compound, symmetry, case, method, remark, result
GaN(10-10) slab with each top Ga terminated by a single NH2 and each top N by a single H, -, "C atom (in C5H7O2, which has no bond to the surface; bonded to 3 H and C; one of 2 alike) of reacted acetylacetone (enol) (split into C5H7O2 (with no bond to the surface) and H (on N)), adsorption density 1.01 nm⁻²", PBEsol ΔSCF on r²SCAN+rVV10 geometries, "its lab check passed, but had no case like this; other products may be lower", "core-level C 1s binding energy (from the vacuum level of the adsorbate-free surface, calibrated to one measured line) 289.28 eV"
h-BN, P63/mmc, "Si on B's site next to a vacancy of N, at the measured lattice, charge +1, spin 1/2, about C2 symmetry, nucleus: B with 2 N at 1.41 to 1.42 Å, with the most spin, mean of 2 alike", r²SCAN on HSE06 geometries, -, net spin on the atom (in its Voronoi cell) 0.300 electrons
amorphous oxide with a metal composition of In:Ga:Zn = 5:1:6, -, "O atom (bonded to 1 Ga and 3 Zn; 2.97 Å from the defect) at an O vacancy (charge +2; the missing O was bonded to 2 In and 1 Ga; nearest metals Ga at 1.8 Å, In at 2.4 Å, In at 2.6 Å, Zn at 3.2 Å and In at 3.5 Å)", LAK on r²SCAN geometries, "such values missed their lab check; a learned potential made the glass; the sign means little, as η is near 1", quadrupole coupling C_Q of ¹⁷O -2.65 MHz
(001)-oriented polar orthorhombic Hf0.5Zr0.5O2 film (space group Pca2_1) between two short-circuited RuAl(110) electrodes, -, "8 cation planes thick, ordered alloy, CsCl-type RuAl strained to fit the film, abrupt single-domain model, polarization counted from cubic fluorite, with 1/2 H added for each outermost cation at its top interface", LDA on r²SCAN+rVV10 geometries, not checked against measurements, difference between the polarities in the two interfaces' mean electron barrier (polarized up minus down) 0.16 eV; energy difference between the polarities (polarized up minus down) 0.05 J/m²
one Ru atom adsorbed on two Zn monolayers grown pseudomorphically on Cu(100), -, -, r²SCAN+rVV10, "this method missed its lab check on metal adatoms; a lower site may have been missed; the adatom is metastable, as it's lower once it enters or rearranges the surface; the adatom is partly embedded, or the surface buckles under it; the added element's arrangement is assumed", adsorption energy from the free atom (negative if bound) -4.597 eV
WC, No. 187, "oxygen hopping between interstitial positions, direction of lowest diffusivity, approximately isotropic", RPBE + harmonic transition-state theory on rescaled r²SCAN geometries and vibrations, "not checked against measurements; a lower path may have been missed; most of the impurity would be trapped at vacancies, so a measured diffusivity would be lower", log10 of the diffusivity in m²/s (100 °C) -42.6; log10 of the diffusivity in m²/s (400 °C) -26.1; log10 of the diffusivity in m²/s (800 °C) -18.4; activation energy of diffusion (Arrhenius slope at 400 °C) 2.75 eV; log10 of the diffusion prefactor D0 in m²/s (400 °C) -5.5
amorphous oxide with a metal composition of In:Ga:Zn = 1:3:6, -, "O atom (neighbours Ga at 1.80 Å (which has 4 O), Zn at 1.94 Å (4 O), Zn at 1.99 Å (4 O)), quenched sample no. 7, free of defects, convolved with a 1 eV broadening function, energies calibrated on the observed peak of ZnO", r²SCAN with half a core hole, such values missed their lab check; a learned potential made the glass, onset of the O K-edge absorption (where the cross-section reaches 0.25 Mb) 532.02 eV; centroid of the O K-edge absorption (over 528 to 548 eV) 539.06 eV; peak energy of the O K-edge absorption (1st of 2 peaks) 537.6 eV; peak energy of the O K-edge absorption (2nd of 2 peaks) 544.3 eV
cleavage of the Ge–Si bond by aqueous HF2⁻ in the GeH2(SiH3)-SiH3 cluster model of SiGe, -, "no added explicit waters, c(etchant) = 1 mol dm⁻³, adduct-free direct pathway", LC-ωPBE-D3(BJ)/SMD//B3LYP-D4, "this method missed its lab check; with so few waters the separated reactants lie too high, so the etchant seems too reactive", "Gibbs energy of the reactant complex relative to the separated reactants (25 °C) 29.7 kJ/mol; Gibbs energy of the transition state relative to the separated reactants (2 Ge-F bonds form, Ge-Si breaks and H transfer, 25 °C) 154.5 kJ/mol; Gibbs energy of the product complex relative to the separated reactants (25 °C) 32.0 kJ/mol"
ferroelectric orthorhombic HfO2, -, "fluorine–nitrogen complex (F_O–N_O), charge +1, spin 1/2, on the O site with 3 Hf at a mean 2.10 Å and the O site with 3 Hf at a mean 2.10 Å, about C1 symmetry, nucleus: F with 3 Hf at 2.13 to 2.34 Å, part of the defect, 2.86 Å from the atom with the most spin", PBEsol on HSE06 geometries, the electron may be partly the host's own, net spin on the atom (in its Voronoi cell) -0.002 electrons
a-Al2O3 on a-In3GaZn2O8, -, "O vacancy (charge +2; 5.2 Å into the amorphous In3GaZn2O8 from the interface; nearest its centre are Zn at 1.7 Å, O at 1.8 Å and Zn at 2.1 Å) in a stack", PBEsol on HSE06 geometries, atoms' shifts narrowly missed their lab check; one small model of the interface; includes a wider rearrangement of the stack, "initial-state Zn 2p binding-energy shift caused by the defect (one atom 1.7 Å from the defect's centre) 0.55 eV; initial-state O 1s binding-energy shift caused by the defect (one atom 1.8 Å from the defect's centre) 0.21 eV; initial-state Zn 2p binding-energy shift caused by the defect (one atom 2.1 Å from the defect's centre) 0.50 eV; initial-state O 1s binding-energy shift caused by the defect (one atom 2.4 Å from the defect's centre) 0.62 eV; initial-state O 1s binding-energy shift caused by the defect (one atom 2.5 Å from the defect's centre) 0.70 eV; initial-state In 3d binding-energy shift caused by the defect (one atom 2.6 Å from the defect's centre, the lower in value of 2 sorts there) 0.19 eV"
TaN, No. 189, "copper diffusion via vacancies, on the Ta sublattice, in a pair with one Ta vacancy", DFT (r2SCAN), not checked against measurements; may not be converged with the cell's size, solute-vacancy binding energy (positive if they attract) -0.25 eV
layer of F atoms adsorbed on the (110) surface of Mo3Si terminated by Si, -, 10.3 F/nm², rev-vdW-DF2, "this method missed its lab check on pure metals; metastable, as a structure with another adatom moved lies lower", "mean adsorption energy per F atom (F taken from gaseous HF minus ½ H2, negative if exothermic) -0.97 eV"
RuSi, No. 221, "tantalum atom occupying a silicon lattice site (Ta_Si), chemical-potential range limited by precipitation of the pure elements or by vacancies forming spontaneously, without other compounds as competing phases", DFT (r2SCAN), not checked against measurements; may not be converged with the cell's size, "solution energy (Ru-rich, Ta from bulk Ta) 0.47 eV; solution energy (Si-rich, Ta from bulk Ta) 0.74 eV"
MoI* + H* → Mo* + HI* step on the Si-terminated (110) facet of Mo5Si3, -, -, optB88-vdW//rev-vdW-DF2, this method puts whole depositions too far uphill, reaction energy (each species adsorbed separately) 2.62 eV
diamond cubic Si, -, "gallium–tin complex (Ga_Si–Sn_Si), ground-state structure at each charge state q", DD-r²SCAN, the pair may not be bound, "relaxation volume (charge -1, Fermi level at the valence band top) 14.0 Å³; relaxation volume (charge -1, Fermi level at the conduction band bottom) 16.8 Å³; slope of the formation energy with tensile biaxial strain in the (001) plane (charge -1, Fermi level at the valence band top) -110 meV/%; slope of the formation energy with tensile strain under uniaxial stress along [110] (charge -1, Fermi level at the valence band top, minimum over orientations) -53 meV/%; slope of the formation energy with tensile strain under uniaxial stress along [110] (charge -1, Fermi level at the valence band top, maximum over orientations) -50 meV/%"
the gas-phase ligand exchange WH(O)F3 + SiH4 → WH2(O)F2 + SiH3F, -, -, CCSD(T)//ωB97X-D3(BJ), not checked against measurements, reaction enthalpy at 298 K -13.3 kJ/mol
amorphous oxide with a metal composition of In:Ga:Zn = 2:1:1, -, "In atom (bonded to 5 O; to 6 O without the defect; 2.52 Å from the defect) at an O vacancy (charge +2; the missing O was bonded to 3 In and 1 Ga; nearest metals In at 2.2 Å, In at 2.3 Å, Ga at 2.4 Å, In at 2.5 Å and In at 3.3 Å)", DFT (r2SCAN), "such values missed their lab check, which had only other elements; a learned potential made the glass", quadrupole coupling C_Q of ¹¹⁵In -143 MHz; field-gradient asymmetry η 0.58
monoclinic ZrO2, No. 14, "aluminum–carbon complex (Al_Zr–C_O), charge +1, on the O site with 3 Zr at 2.05 to 2.16 Å, atom: C with 2 O at 1.44 to 1.49 Å, 1 Al at 1.92 Å and 1 Zr at 2.39 Å, part of the defect", r²SCAN ΔSCF, such values missed their lab check, initial-state part of the C 1s shift (relative to interstitial C at charge +4) -6.34 eV
gaseous WPhCl5, -, name: pentachloro(phenyl)tungsten, binary-encounter-Bethe (BEB) theory on G0W0 levels//ωB97X-D3(BJ), not checked against measurements, peak total electron-impact ionization cross section 36.5 Å²; electron energy at the peak of the ionization cross section 69 eV
alpha-Ge, -, "carbon substitutional (C_Ge), electrically neutral", PBEsol (partly with r²SCAN force constants) + T-matrix, not checked against measurements; the host's gap nearly or wholly closes in this functional; sensitive to a small gap between the defect's levels, "lowest resonant phonon-scattering frequency (sharp or broad, from the scattering phase shifts) 3.5 THz"
exit-channel complex of the gas-phase protolysis Hf(N(CH3)2)4 + N2H4 ⟶ Hf(N(CH3)2)3(NH2NH) + HN(CH3)2, -, in the singlet electronic state, PW6B95-D3(BJ)//ωB97X-D3(BJ), not checked against measurements, enthalpy at 298 K relative to the separated reactants -87.9 kJ/mol
β-ZrF4(100), -, "reaction Zr(CH3CN)* + CH3CN(g) → Zr(CH3CN)2* at a top Zr atom (originally bonded to 6 F), 1.54 nm² cell", ωB97M-V//r²SCAN+rVV10, not checked against measurements, reaction energy of the ligand's uptake -1.01 eV
amorphous oxide with a metal composition of In:Ga:Zn = 2:1:3, -, "O atom (bonded to 1 In, 1 Ga and 1 Zn; 3.08 Å from the defect) at an O vacancy (charge 0; the missing O was bonded to 1 In, 1 Ga and 1 Zn; nearest metals Ga at 1.7 Å, Zn at 1.7 Å, In at 2.2 Å, In at 3.0 Å and Zn at 3.3 Å)", LAK on r²SCAN geometries, "such values missed their lab check; a learned potential made the glass; the sign means little, as η is near 1", quadrupole coupling C_Q of ¹⁷O 5.14 MHz
a regular O atom near the interface of Al2O3 on As-terminated In0.5Ga0.5As(001), -, "1.5 Å into the amorphous Al2O3 from interface 1, the upper As-terminated (001) face of In0.5Ga0.5As against Al2O3, total charge +1, reaction: H in a bond of the channel → H on the interface's O", DFT (r2SCAN), "one path at one site in one model; an end point may not be fully relaxed; more than one step, with one saddle converged; not checked against measurements", reverse barrier 0.88 eV